Calculated properties

According to r2SCAN+rVV10, Cu3TaSe4 (P-43m) has a polycrystalline shear modulus in the Voigt-Reuss-Hill approximation of 25.91 GPa, an isotropic Young's modulus in the Voigt–Reuss–Hill (VRH) scheme of 64.31 GPa, a C11 of 86.34 GPa, a C12 of 18.89 GPa and a C44 of 21.70 GPa.

According to optB88-vdW, HfTiS4 (#164) has a polycrystalline shear modulus in the Voigt-Reuss-Hill approximation of 28.36 GPa, an isotropic Young's modulus in the Voigt–Reuss–Hill (VRH) scheme of 69.54 GPa, a C11 of 147.2 GPa, a C12 of 29.75 GPa and a C13 of 11.56 GPa.

In experiments on ScAlO3 (perovskite, Pnma), the shear modulus is 140 GPa (isotropic aggregate). According to MACE-MPA-0 (machine-learned potential), ScAlO3 (R3m) has a polycrystalline shear modulus in the Voigt-Reuss-Hill approximation of 96.54 GPa, an isotropic Young's modulus in the Voigt–Reuss–Hill (VRH) scheme of 248.1 GPa, a C11 of 314.4 GPa, a C12 of 141.0 GPa, a C13 of 136.4 GPa and a C33 of 279.8 GPa.

According to SevenNet-l3i5 (machine-learned potential), RuNiAl4 (#166) has a polycrystalline shear modulus in the Voigt-Reuss-Hill approximation of 18.57 GPa, an isotropic Young's modulus in the Voigt–Reuss–Hill (VRH) scheme of 52.32 GPa, a C11 of 115.6 GPa, a C12 of 79.64 GPa, a C13 of 85.47 GPa and a C33 of 132.8 GPa.